Simulation summary

Q: What does PET-OMAD-S (machine-learned potential) give for PbAgLa₂Sb₄ [P4̄m2] (remark: without LO-TO splitting)?
A: The highest optical phonon frequency at Γ is 138 cm^-1.